Simulation summary

* TaHfYO6 (space group Pc): DFT-r2SCAN formation energy per atom -3.60 eV atom⁻¹